Computed values

Formula; Space group; System; Functional; Remark; Result
Nb5Be2Si; I4/mcm; -; DFT (PBEsol); -; bulk modulus B 187 GPa
Pt3S2; R-3m; -; r2SCAN+rVV10; -; "energy width of the hyperbolic regime 0.56 eV; chroma √(a*² + b*²) 4; lightness L* 78; a* (+ red, − green) -1; CIELAB b* 4; minimum principal-axis plasma energy ħω_p,min 1.93 eV"
TmCr6GaGe5; Pm; double counting: fixed, bands: r2scan, kelvin: 600; r2SCAN+DMFT at 600 K with a fixed double counting, paramagnetic, with an assumed rate for phonons; with mostly assumed scattering; dc resistivity ρ at T = 600 K (DMFT) 92 μΩ cm
CsCoMn2O6; P63/mcm; temperature: 300; r2SCAN+U; -; "r2SCAN+U BTE 4ph share of heat-carrying phonon scattering at T = 300 K 5.7 %; MFP above which phonons contribute half of κL at 300 K from the Boltzmann transport equation with r²SCAN+U 44.9 nm"